Crystal & Case & Functional & Remark & eQV_zz/h (⁵¹V) [MHz] \\
\hline
diamond cubic silicon & vanadium at an interstitial site, charge 0, spin 5/2, about Td symmetry, nucleus: V with 10 Si at 2.49 to 2.73 Å, part of the defect and with the most spin & HSE06 hybrid DFT & not checked against measurements; the ground state is unsure & 0.00 \\